Co4GaGe3 (space group Pmc21) by PET-OMat-S (machine-learned potential) -> Voigt–Reuss–Hill shear modulus 69.38 GPa, Young's modulus (Voigt–Reuss–Hill average) 179.0 GPa
LiFeS₂ (space group C2/m, monoclinic), (001) biaxial strain, ε∥ = +3%, ε⊥ = 0 by DFT-PBEsol (remark: doubtful) -> N(E) within ~0.4 eV of EF 0.730 states/eV per atom, total energy per atom referenced to zero strain 17.82 meV per atom
Al3P2Sb (space group P3m1), on the lattice of Ga3P2Sb by PET-OMAD-S+D3(BJ) (machine-learned potential) -> stiffness matrix element C44 30.86 GPa, isotropic Poisson ratio (VRH) 0.319, speed of sound (longitudinal, polycrystalline) 6.065 km/s, transverse wave speed cT in a polycrystalline solid 3.128 km/s, elastic Debye temperature θD 372.4 K
ScAsGa4Al2N8 (space group I-4m2) by DFT-PBE -> calculated density 4.750 g/cc, average nearest-neighbour interatomic distance 1.963 Å, unit cell dimension a 6.559 Å, lattice parameter c 9.178 Å, avg. NN distance at the As site (4 neighbors) 2.131 Å